Task: estimate the r²SCAN+rVV10 result for SnZn4O5 [Pca21].
Answer: theoretical density 5.79 g cm⁻³, energy above the lowest-energy combination of other phases 17 meV per atom and cohesion energy 4.05 eV atom⁻¹